Calculated properties

compound & space group & system & method & surface energy σ [J/m^2] \\
\hline
Zr-W-Re compound Zr4W3Re5 & Pm, No. 6 & (10-2) face & r2SCAN & 3.06 \\